First-principles data

compound; space group; functional; theoretical band gap in the presence of spin-orbit coupling [eV]
Ni2RhPt; P4/mmm; r²SCAN; 0.00
Hf2WZn; P4/mmm; r²SCAN; 0.00